Calculated properties

- orthorhombic HZO (Cmmm), Ta(Zr): DD-RSH-CAM (remark: this charge state isn't settled) shortest Ta–O separation, defect charge -2 1.99 Å, Δr(Ta) from the lattice site, q = -2 0.23 Å, shortest Ta–O separation, defect charge -3 1.99 Å, Δr(Ta) from the lattice site, q = -3 0.27 Å
- gallium(III) arsenide, Si(As): HSE06 (remark: not checked against measurements) highest stable defect charge state 0.00 e, lowest charge state that is stable -1 e
- wurtzite GaN (P63mc), Cd on Ga's site next to Si on Ga's site, net spin 1 μB at charge +1 and 0 μB at charge 0: HSE06 (remark: from an extrapolated curve; such values missed their lab check) lattice relaxation energy in charge state +1, starting from the relaxed structure of charge state 0 0.34 eV, S_HR in charge state +1, from the geometry of charge state 0 8.2
- argutite (germania), nearest-neighbor V(O)–Si(Ge) pair, charge +2, atom: O with 1 Si at 1.65 Å and 2 Ge at 1.89 Å, 1.7 Å from the defect: r²SCAN ΔSCF (remark: such values missed their lab check) O 1s XPS chemical shift relative to the defect-free host 1.41 eV, initial-state contribution to the O 1s core-level shift relative to the perfect crystal 1.01 eV, final-state contribution to the O 1s core-level shift relative to the perfect crystal 0.40 eV
- dissociative electron attachment to gas-phase MnI3 yielding I⁻ and MnI2: PBE0-D3(BJ)//ωB97X-D3(BJ) (remark: not checked against measurements) thermochemical threshold at 0 K -2.04 eV
- product complex of the gas-phase protolysis Ti(N(CH3)2)4 + N2H4 → Ti(N(CH3)2)3(NH2NH) + HN(CH3)2, singlet state: ωB97M-V//ωB97X-D3(BJ) (remark: not checked against measurements) enthalpy relative to the separated reactants at 298 K -45.1 kJ/mol
- adsorbate-free Mo (110) facet, surface Mo atom (bonded to 10 Mo, and to Cl of the adsorbate; level with the adsorbate-free surface's top heavy atom; one of 4 alike) beside reacted BCl3 (split into BCl (on Mo) and 2 × Cl (on Mo)), surface coverage 0.89 nm⁻²: RPBE ΔSCF on r²SCAN+rVV10 geometries (remark: its lab check passed, but had no case like this; other products may be lower) Mo 3d5/2 core-electron binding energy (CEBE) from E_F on a scale anchored to one measured line 227.73 eV, XPS chemical shift of Mo 3d5/2 from the substrate component -0.16 eV
- CH3NH(ads) → CH3N(ads) + H(ads) on NiSi(010) (Ni/Si termination, b < a < c): rev-vdW-DF2 d_TS(N-H), breaking bond 1.57 Å, magnitude of the imaginary vibrational wavenumber at the saddle point, slab kept rigid 875 cm-1, Q_ads^TS (Bader, net) -1.18 e, ZPE(TS) − ZPE(reactant state) -0.22 eV